* Cu1 S7 Si1 Y3 (No. 173), vacant Cu site: DD-RSH-CAM (remark: further charges may be stable) transition level above valence band (+1/-1) 0.59 eV, transition level below conduction band (+1/-1) 2.53 eV
* Ge3SiO8 (P3221), interstitial Ge: DD-RSH-CAM (remark: further charges may be stable) transition level above valence band (+4/+3) 2.80 eV, transition level below conduction band (+4/+3) 6.28 eV, transition level above valence band (+3/+2) 2.80 eV, transition level below conduction band (+3/+2) 6.28 eV, transition level above valence band (+2/0) 5.09 eV, transition level below conduction band (+2/0) 3.99 eV
* CaH2P2O7 (C2/c), Y on Ca's site: r2SCAN with HSE06 band edges (remark: further charges may be stable) transition level above valence band (+1/-1) 5.43 eV, transition level below conduction band (+1/-1) 2.27 eV
* gallium aluminum nitride (GaAl3N4) (No. 215), substitutional Mg impurity at the Al site: r2SCAN with HSE06 band edges (remark: further charges may be stable) transition level above valence band (0/-1) 1.12 eV, transition level below conduction band (0/-1) 3.51 eV
* S2 Sr3 Te1 (No. 71), substitutional N impurity at the S site: HSE transition level above valence band (+1/0) 0.33 eV, transition level below conduction band (+1/0) 2.32 eV, transition level above valence band (0/-1) 1.14 eV, transition level below conduction band (0/-1) 1.51 eV
* Sr6Sc2Al4O15 (C2), Sr vacancy, site 4c at 0.16 0.55 0.97: HSE transition level above valence band (+2/0) 0.63 eV, transition level below conduction band (+2/0) 5.15 eV, transition level above valence band (0/-2) 1.20 eV, transition level below conduction band (0/-2) 4.57 eV
* S1 Se1 Zn2 (No. 156), substitutional Li impurity at the Zn site, site at 0 0 0, multiplicity 1, Wyckoff letter a: r2SCAN with HSE06 band edges transition level above valence band (0/-1) 0.13 eV, transition level below conduction band (0/-1) 2.53 eV
* As1 In3 P2 (No. 9), substitutional O impurity at the P site, site at 0.38 0.42 0.13, multiplicity 4, Wyckoff letter a: r2SCAN+rVV10 with HSE06 band edges transition level above valence band (+1/0) 0.98 eV, transition level below conduction band (+1/0) 0.08 eV
* magnesium zinc oxide (Mg3ZnO4) (No. 123), substitutional N impurity at the O site, 1d site at (0.5, 0.5, 0.5): HSE transition level above valence band (+1/0) 0.55 eV, transition level below conduction band (+1/0) 3.97 eV, transition level above valence band (0/-1) 1.24 eV, transition level below conduction band (0/-1) 3.28 eV
* monoclinic hafnium oxide (No. 14), Ba-F pair (Ba_Hf–F_O): HSE (remark: the host may rearrange around Ba_Hf–F_O(+1)) transition level above valence band (+1/-1) 1.38 eV, transition level below conduction band (+1/-1) 4.31 eV
* T-YTaO4 (I41/a), Mg on Y's site: r2SCAN with HSE06 band edges transition level above valence band (+1/-1) 0.99 eV, transition level below conduction band (+1/-1) 5.06 eV
* Ca2 Cl1 O4 V1 (No. 57), substitutional Si impurity at the vanadium site: HSE (remark: further charges may be stable) transition level above valence band (0/-1) 0.71 eV, transition level below conduction band (0/-1) 4.22 eV
* alpha-magnesium orthosilicate, native Si interstitial: r2SCAN with HSE06 band edges (remark: further charges may be stable) transition level above valence band (+4/+3) 3.01 eV, transition level below conduction band (+4/+3) 3.69 eV, transition level above valence band (+3/+2) 3.09 eV, transition level below conduction band (+3/+2) 3.61 eV, transition level above valence band (+2/+1) 4.79 eV, transition level below conduction band (+2/+1) 1.91 eV
* calcium cadmium tin selenide (CaCdSn2Se4) (No. 10), substitutional In impurity at the Sn site, 1f site at (0, 0.5, 0.5): HSE transition level above valence band (+1/0) 0.27 eV, transition level below conduction band (+1/0) 0.00 eV
* chalcopyrite cadmium germanium arsenide, interstitial H: DD-RSH-CAM transition level above valence band (+1/0) 0.59 eV, transition level below conduction band (+1/0) 0.00 eV
* magnesium cadmium zinc selenide (MgCdZn2Se4) (No. 121), vacant Zn site: HSE (remark: further charges may be stable) transition level above valence band (+2/0) 0.43 eV, transition level below conduction band (+2/0) 2.00 eV, transition level above valence band (0/-2) 0.99 eV, transition level below conduction band (0/-2) 1.44 eV